Computed values

Within r²SCAN, the (001) surface of Ti2Mo2N5 (C2/m) is found to have a surface energy of 1.50 J m-2.
Within r²SCAN, the AuCu11Sr3CsO16(11-1) surface (#12) is found to have a surface energy of 0.63 J m-2.